Simulation summary

Calculations on an O substitutional on N (O(N)) (next to 6 Nb) in Nb2TaN3 (P-6m2, hexagonal) (x_O = 16.7%) with TPSS (remark: doubtful) yield a N(E) within ~0.4 eV of EF of 0.241 states/eV per atom.
Calculations on a neutral interstitial H atom (H(i)) in lonsdaleite (C) (P63/mmc, hexagonal) (72-atom supercell, elemental reference states) with SevenNet-l3i5 (machine-learned potential) yield a formation energy E_f of 3.63 eV.
Calculations on Co2MnMoP2 (Pmn21, orthorhombic) with SevenNet-l3i5 (machine-learned potential) yield a formation energy from the elements of -0.65 eV atom⁻¹.
With r2SCAN, we obtain for IrAg (P4/mmm, tetragonal) (remark: doubtful) a magnetic moment of 0.48 μB per atom.
Calculations on ordered Al0.5In0.5 (P4/mmm, tetragonal) with MACE-MPA-0 (machine-learned potential) (remark: doubtful: the cell and its end members may not have kept one structure) yield a mixing energy relative to Al and In in the Fm-3m structure of 177.0 meV atom⁻¹.
With LDA, we obtain for a freestanding sheet of SnCuO2 (P4mm, tetragonal) (3-layer) (remark: doubtful) a N(E) within ~0.2 eV of EF of 0.483 states/eV per atom.
With PET-OMat-S (machine-learned potential), we obtain for a neutral native Si interstitial (Si(i)) in ordered PtGe0.5Si0.5 (Pm, monoclinic) (32-atom supercell, elemental reference states) a formation energy E_f of 2.83 eV.
With r2SCAN, we obtain for an Au substitutional on Ni (Au(Ni)) in Ni3CoSi8 (Pm-3m, cubic) (1 in every 6 substituted) a N(E) within ~0.4 eV of EF of 0.222 states/eV per atom.